DFT results

Task: estimate the r2SCAN+rVV10 result for the (01-120) surface of CdGa4Sb4S (space group R3m) (ending in half a plane of CdS over Ga4Sb4).
Answer: average surface energy 0.69 J m⁻² and average isotropic surface stress (positive = tensile) 0.4 N/m